Calculated properties

Compound, Case, Method, Remark, Result
gas-phase abstraction Cu(P(CH3)3)(acac) + O → Cu(P(CH2)(CH3)2)(acac) + OH, acac: acetylacetonate, ωB97X-D3(BJ), -, ΔS of reaction at 1 bar and 298 K 19.4 J/(mol K); ΔZPE_rxn -11.5 kJ mol⁻¹
gas-phase reaction RhH(CO)4 + PH3 → Rh(PH2)(CO)4 + H2, -, ωB97X-D3(BJ), -, ΔS of reaction at 1 bar and 298 K -23.5 J/(mol K); ΔZPE_rxn -9.7 kJ mol⁻¹
gas-phase abstraction Pt(MeCp)(CH3)3 + CF3 → Pt(MeCp)(CH2)(CH3)2 + CHF3, -, ωB97X-D3(BJ), -, ΔS of reaction at 1 bar and 298 K 0.0 J/(mol K); ΔZPE_rxn -2.1 kJ mol⁻¹
gas-phase reaction SiH2I2 + PH3 → PH2SiHI2 + H2, -, ωB97X-D3(BJ), -, ΔS of reaction at 1 bar and 298 K -25.7 J/(mol K); ΔZPE_rxn -10.6 kJ mol⁻¹
the gas-phase ligand exchange Co(Me-amd)2 + Al(CH3)3 → Co(Me-amd)(CH3) + Al(Me-amd)(CH3)2, "Me-amd: N,N'-dimethylacetamidinate", ωB97X-D3(BJ), -, ΔS of reaction at 1 bar and 298 K 12.0 J/(mol K); ΔZPE_rxn 2.9 kJ mol⁻¹
gas-phase reaction Ga(CH3O)2(CH3) + CH3OH → Ga(CH3O)3 + CH4, -, ωB97X-D3(BJ), -, ΔS of reaction at 1 bar and 298 K -25.4 J/(mol K); ΔZPE_rxn -2.2 kJ mol⁻¹
the gas-phase protolysis MoO2F2 + H2O2 → MoO2(OOH)F + HF, -, ωB97X-D3(BJ), -, ΔS of reaction at 1 bar and 298 K -17.4 J/(mol K); ΔZPE_rxn -4.9 kJ mol⁻¹
gas-phase reaction AlF2I + HI → AlFI2 + HF, -, ωB97X-D3(BJ), -, ΔS of reaction at 1 bar and 298 K -3.8 J/(mol K); ΔZPE_rxn 6.1 kJ mol⁻¹
homogeneous gas reaction in which TaBr5 and SiH2I2 swap ligands to yield TaBr4I and SiH2BrI, -, ωB97X-D3(BJ), -, ΔS of reaction at 1 bar and 298 K 13.9 J/(mol K); ΔZPE_rxn 0.4 kJ mol⁻¹
gas-phase protolysis Co(EtCp)2 + CH3OH → Co(CH3O)(EtCp) + EtCpH, EtCpH: 1-ethylcyclopentadiene, ωB97X-D3(BJ), -, ΔS of reaction at 1 bar and 298 K 63.6 J/(mol K); ΔZPE_rxn -3.5 kJ mol⁻¹
gas-phase reaction Ir(C5Me5)(C2H4)2 + NH3 → Ir(NH2)(C2H4)2 + C5Me5H, -, PBE0-D3(BJ), not checked against measurements, "reaction entropy ΔSr (298 K, 1 bar) 52 J/(mol K)"
gas-phase reaction Ga(C2H5)2(CH3O) + CH3OH → Ga(C2H5)(CH3O)2 + C2H6, -, ωB97X-D3(BJ), -, ΔS of reaction at 1 bar and 298 K -11.5 J/(mol K); ΔZPE_rxn 1.7 kJ mol⁻¹
the gas-phase abstraction Cu(dmap)2 + OH → Cu(CH3N(CH3)CHCH(CH3)O)(dmap) + H2O, dmap: 1-dimethylamino-2-propoxide, ωB97X-D3(BJ), -, ΔS of reaction at 1 bar and 298 K 18.7 J/(mol K); ΔZPE_rxn -1.9 kJ mol⁻¹
the gas-phase ligand exchange Mo((CH3)3CN)2(N(CH3)2)2 + AlH3 → MoH((CH3)3CN)2(N(CH3)2) + AlH2(N(CH3)2), -, ωB97X-D3(BJ), -, ΔS of reaction at 1 bar and 298 K 13.7 J/(mol K); ΔZPE_rxn 9.2 kJ mol⁻¹
homogeneous gas reaction in which SiBr4 and In(CH3)3 swap ligands to yield SiBr3CH3 and In(CH3)2Br, -, ωB97X-D3(BJ), -, ΔS of reaction at 1 bar and 298 K 1.9 J/(mol K); ΔZPE_rxn 6.4 kJ mol⁻¹
gas-phase protolysis PtH(CH3)(cod) + H2 → PtH2(cod) + CH4, "cod: 1,5-cyclooctadiene", ωB97X-D3(BJ), -, ΔS of reaction at 1 bar and 298 K 15.5 J/(mol K); ΔZPE_rxn 15.4 kJ mol⁻¹
homogeneous gas reaction in which ScBr3 and BCl3 swap ligands to yield ScBr2Cl and BBrCl2, -, ωB97X-D3(BJ), -, ΔS of reaction at 1 bar and 298 K 20.7 J/(mol K); ΔZPE_rxn -0.6 kJ mol⁻¹
the gas-phase oxidative addition Mo(EtCp)2 + CH3OH → MoH(CH3O)(EtCp)2, -, ωB97X-D3(BJ), -, ΔS of reaction at 1 bar and 298 K -214.3 J/(mol K); ΔZPE_rxn 7.2 kJ mol⁻¹